DFT results

Within DFT (PBEsol), NiAs-type NbS (at 7.5 GPa) is found to have a N(E) within ~0.2 eV of EF of 0.635 states/eV per atom and a mean Fermi velocity ⟨vF⟩ of 5.373 10⁵ m/s.

Se2Te2WZr (No. 164) was studied in v2-sregTM, where its N(E) within ~0.2 eV of EF equals 0.491 states/eV per atom.

Ag3La4Pd (No. 25) (+1.5% biaxial strain in the (001) plane, other dimensions held) was studied in DFT (PBEsol), where its N(E) within ~0.2 eV of EF equals 0.996 states/eV per atom, its strain-induced change in total energy equals 4.318 meV per atom and its mean biaxial stress (tension positive) equals 1.665 GPa.

W (Im-3m) was studied in DFT (LDA) (remark: doubtful: the pseudopotential, basis or grid may have caused an error), where its N(E) within ~0.2 eV of EF equals 0.591 states/eV per atom.

Within DFT (r2SCAN), Cl6K2NaSm (No. 225) is found to have a N(E) within ~0.2 eV of EF of 0.831 states/eV per atom, a spin polarisation near the Fermi level of 100 % and a maximum spin magnetic moment on a single atom of 4.972 Bohr magnetons.

Fe5Ge (No. 65) was studied in WC, where its N(E) within ~0.2 eV of EF equals 0.929 states/eV per atom, its spin polarisation near the Fermi level equals -19.99 % and its maximum spin magnetic moment on a single atom equals 2.445 Bohr magnetons.

Within PBEsol+SOC, L12 FePt3 (remark: not the ground state) is found to have a N(E) within ~0.2 eV of EF of 1.149 states/eV per atom, a maximum spin magnetic moment on a single atom of 3.168 Bohr magnetons and a largest absolute orbital contribution to an atom's magnetic moment of 0.078 Bohr magnetons. Experimentally, it has an ordered moment of 3.3 μB (Cu3Au type, for Fe, 0 K, saturation moment).

Within r2SCAN+rVV10, Cu6Si (No. 166) is found to have a N(E) within ~0.2 eV of EF of 0.272 states/eV per atom.

ordered Sr3Al0.5In0.5O (No. 225) (+1.5% biaxial strain in the (001) plane, other dimensions held) was studied in DFT (PBEsol), where its N(E) within ~0.2 eV of EF equals 0.962 states/eV per atom, its strain-induced change in total energy equals 2.957 meV per atom and its mean biaxial stress (tension positive) equals 1.252 GPa.

Within hybrid DFT (HSE06), LiPd2 (No. 227) is found to have a N(E) within ~0.2 eV of EF of 0.317 states/eV per atom.

Al4LaMg (No. 216) was studied in DFT (r2SCAN), where its N(E) within ~0.2 eV of EF equals 0.891 states/eV per atom.

Co3Cr (No. 59) was studied in MS-B86bl (remark: doubtful), where its N(E) within ~0.2 eV of EF equals 0.799 states/eV per atom, its spin polarisation near the Fermi level equals -23.50 % and its maximum spin magnetic moment on a single atom equals 1.557 Bohr magnetons.

YAu4Hg2 (I4/mmm) was studied in DFT (LDA), where its N(E) within ~0.2 eV of EF equals 0.396 states/eV per atom.

Within OFR2, Mo5Ti3 (No. 65) is found to have a N(E) within ~0.2 eV of EF of 1.366 states/eV per atom.

Within AM05, L21 CuNi2Sn is found to have a N(E) within ~0.2 eV of EF of 0.549 states/eV per atom and a mean Fermi velocity ⟨vF⟩ of 6.090 10⁵ m/s.

Within DFT (PBEsol), InSn4Sr (No. 71) is found to have a N(E) within ~0.2 eV of EF of 0.431 states/eV per atom.